According to r²SCAN+rVV10//rev-vdW-DF2, CH3C(ads) on Ni2Al3(10-11) with Al termination (remark: the same calculation in rev-vdW-DF2 missed its lab check) has an E_f (vs. CH4(g), H2(g)) of 1.01 eV.
According to HISS, vanadium replacing silicon in sinoite (disilicon dinitride oxide) (spin-polarized, total moment 1 μB at charge state 0 and 2 μB at charge state -1) (remark: such values missed their lab check) has a vertical emission energy for radiative capture of an electron by the defect in charge state 0 of 2.97 eV, a Franck-Condon photoionization energy for electron release from charge -1 of 5.03 eV, a vertical luminescence energy for valence-band hole capture, initial defect charge -1 of 2.40 eV and a vertical absorption energy for exciting a valence band electron to the defect at charge 0 of 4.46 eV.
At the r2SCAN level, V at the coincidence interface of Ru(0001) with β-Si3N4(0001) (substituting for Ru 3.1 Å from the interface plane, one solute atom per 1.58 nm², matched at 25:3 surface cells, rotated by 30°, Si3N4 strained by 2.6% and 2.6%) (remark: not checked against measurements; an idealized interface, with no sites tried inside the Si3N4) shows a ΔE_seg (bulk Ru substitutional reference, negative = exothermic segregation) of -0.54 eV.
At the ωB97M-V//ωB97X-D3(BJ) level, the reactant complex of the gas-phase protolysis Pt(CH3)2CpCl + HCl → Pt(CH3)CpCl2 + CH4 (singlet state) (remark: not checked against measurements) shows a relative enthalpy at 298 K (vs. separated reactants) of -32.0 kJ mol⁻¹.